First-principles data

| formula | space group | theory | remark | result |
|---|---|---|---|---|
| Ge5C2F2 | Cmcm, No. 63 | r2SCAN+rVV10 | - | density 4.94 g/cm³; energy above competing phases 300 meV/atom; cohesive energy 4.61 eV/atom; states at Fermi level 0.15 per eV per atom |
| VSCl | F-43m | r2SCAN+rVV10 | the magnetic order is undecided | largest atomic moment 1.47 μB; magnetisation 0.00 T |
| Nb2HfO7 | C2/c, No. 15 | r2SCAN+rVV10 | - | net moment 0.0 μB per atom |
| InMnSi | Pnma, No. 62 | r²SCAN | - | largest atomic moment 3.56 μB; magnetisation 0.00 T; size of the spin polarisation at Fermi level 0.00 %; lead of parallel spins over the best other order -83 meV per magnetic atom |